| Formula | Space group | System | Method | Remark | Result |
|---|---|---|---|---|---|
| In₃GaSb₄ | P3m1, No. 156 | - | SCAN | doubtful: it includes the strain energy of another functional's geometry | formation energy -0.15 eV per atom |
| rubidium cadmium bromide | Pm3̄m, No. 221 | - | r2SCANh | - | calculated smallest direct gap 2.700 eV |
| AsSbSTe2 | - | sheet | DFT (LDA) | without LO-TO splitting | highest zone-center phonon 253 cm⁻¹ |
| Fe₅Co₂MnNi₂ | P4/mmm, No. 123 | P = 6 GPa | DFT-PBEsol | - | magnetic moment 1.92 μB per atom |